DFT results

With HSE, we obtain for tetragonal Zr$_2$PdPtIn$_4$ [P4/mmm] (remark: doubtful: it includes the strain energy of another functional's geometry) a ZrPdIn$_2$–ZrPtIn$_2$ mixing energy (P4/mmm endmembers as reference) of -7.189 meV/atom.